Computed values

rev-vdW-DF2//r2SCAN+rVV10 predicts that the reaction Hf(NMe2)4 → Hf(NMe2)3* + NMe2* (Hf(NMe2)4 = tetrakis(dimethylamido)hafnium) at a full inhibitor layer of 1,3-diisopropylimidazol-2-ylidene (bound by IiPr → C9H15N2* + ½ H2; 1.9 per nm²) on Ru (0001), bare (A = 1.57 nm² per cell) (remark: not checked against measurements; from a constrained structure, not a true saddle) has a saddle-point energy relative to the isolated reactants of 4.30 eV, an activation barrier relative to the adsorbed state of 4.93 eV and a ΔE‡ shift of the TS level by the inhibitor (inhibited − uninhibited, best site on each) of 6.85 eV. rev-vdW-DF2//r2SCAN+rVV10 gives the reaction Ru(tmm)(CO)3 → Ru(tmm)(CO)2* + CO* (Ru(tmm)(CO)3 = tricarbonyl(trimethylenemethane)ruthenium) at a full inhibitor layer of imidazole (bound by imidazole → C3H3N2* + ½ H2; 3.9 per nm²) on TiN(100) (clean surface) (A = 1.78 nm² per cell) (remark: not checked against measurements; from a constrained structure, not a true saddle; the inhibitors move aside, over an unknown barrier) a saddle-point energy relative to the isolated reactants of 1.47 eV and a ΔE‡ shift of the TS level by the inhibitor (inhibited − uninhibited, best site on each) of 1.77 eV. HSE06-D3(BJ)//r2SCAN+rVV10 gives the reaction [C8H17O3P]H* + HfCp(NMe2)3 → [C8H17O3P]Hf(C5H5)(NMe2)2* + HNMe2 (HfCp(NMe2)3 = (cyclopentadienyl)tris(dimethylamido)hafnium) at a full inhibitor layer of octylphosphonic acid (bound by OctPO3H2 + OH* → PC8H17O3* + H* + H2O; 5.0 per nm²) on amorphous HfO2 with 6.7 OH per nm² (1.19 nm² cell) (remark: not checked against measurements; from a constrained structure, not a true saddle; one patch of a glass that a learned potential made; the reference layer relaxed to a lower form) a saddle-point energy relative to the isolated reactants of 7.40 eV and an activation barrier relative to the adsorbed state of 8.01 eV. rev-vdW-DF2//r2SCAN+rVV10 gives the reaction Ru(EtCp)2 → C14H17Ru* + H* (by C-H scission; Ru(EtCp)2 = bis(ethylcyclopentadienyl)ruthenium) at a full inhibitor layer of 1,2-ethanedithiol (bound by ethanedithiol → C2H5S2* + ½ H2; 6.1 per nm²), less one molecule per cell, on Cu (111), bare (A = 1.48 nm² per cell) (remark: not checked against measurements; the inhibitors move aside, over an unknown barrier; the reference layer relaxed to a lower form) a saddle-point energy relative to the isolated reactants of 1.17 eV, an activation barrier relative to the adsorbed state of 1.92 eV, a ΔE‡ shift of the TS level by the inhibitor (inhibited − uninhibited, best site on each) of 0.83 eV and an E(adsorbed products) − E(separated reactants) of 0.95 eV. ωB97M-V//r2SCAN+rVV10 predicts that the reaction Mo(CO)6 → Mo(CO)5* + CO on OCH3-terminated α-cristobalite SiO2(101) (4.9 OCH3/nm²) (A = 1.63 nm² per cell) (remark: r2SCAN+rVV10 missed its lab check on barriers) has a saddle-point energy relative to the isolated reactants of 0.72 eV. optB88-vdW//r2SCAN+rVV10 gives the reaction MoO2Br2 → MoO2Br* + Br* at a full inhibitor layer of butanethiol (bound by BuSH → C4H9S* + ½ H2; 6.1 per nm²) on W (110), bare (A = 1.48 nm² per cell) (remark: not checked against measurements; the inhibitors move aside, over an unknown barrier; the top may be a constrained point on the way into the layer) a saddle-point energy relative to the isolated reactants of 2.15 eV and a ΔE‡ shift of the TS level by the inhibitor (inhibited − uninhibited, best site on each) of 7.12 eV. optB88-vdW//r2SCAN+rVV10 predicts that the reaction Ru(tmm)(CO)3 → Ru(tmm)(CO)2* + CO* (Ru(tmm)(CO)3 = tricarbonyl(trimethylenemethane)ruthenium) at a full inhibitor layer of butanethiol (bound by BuSH → C4H9S* + ½ H2; 5.0 per nm²) on 0.50 ML O/Mo(110) in the (2×1) phase (3-fold hollow sites) (A = 1.82 nm² per cell) (remark: not checked against measurements; a higher saddle may lie on the way) has a saddle-point energy relative to the isolated reactants of 2.45 eV, an activation barrier relative to the adsorbed state of 3.19 eV and a ΔE‡ shift of the TS level by the inhibitor (inhibited − uninhibited, best site on each) of 2.86 eV.